Computed values

According to DD-r2SCANH with spin-orbit coupling, monoclinic yttrium copper sulfide YCuS2 (space group P2_1/c) has a calculated band gap of 2.3 eV.
At the r2SCAN level, cubic Sc2RuOs intermetallic (space group Fm-3m) shows a density of 9.66 g/cm^3, an energy above the convex hull of competing phases of 58 meV per atom, a cohesive energy (E_coh) of 6.07 eV/atom and a total DOS at the Fermi energy of 1.00 per eV per atom.
According to HSE06, tetragonal calcium tin telluride CaSnTe2 (space group P4/mmm) has a calculated E_g (direct) of 0.72 eV.
At the r2SCAN level, rhombohedral Ca7Mg5Te4O24 (space group R3) shows a ΔE_f of -2.5 eV/atom.
According to HSE06, orthorhombic CsBiCl2F2 (space group Cmcm) has a calculated E_g (direct) of 5.29 eV.
At the r2SCAN level, HfZrSe3 (space group C2/m) shows a ΔE_f of -1.5 eV/atom.
According to r2SCAN+rVV10, orthorhombic CoSeBr2 (space group Immm) has a ΔE_f of -0.1 eV/atom.
At the r2SCAN level, trigonal Mg2Pt2Sn intermetallic (space group P3m1) shows a solar-weighted absorptance of a planar surface of 39 %, a −ε′/ε″ (633 nm) of 0.10, a spectral reflectance at 633 nm of 51 %, a daylight transmittance at a film thickness of 10 nm of 28 %, a reflectance contrast between polarisations at 633 nm of 8 points and a ratio of the second-largest to the largest principal plasma energy of 0.99.